Simulation summary

crystal & space group & method & energy difference ΔE with respect to the Cccm phase [meV per atom] \\
\hline
hcp tantalum metal & P63/mmc & MACE-MPA-0 (machine-learned potential) & 151.6 \\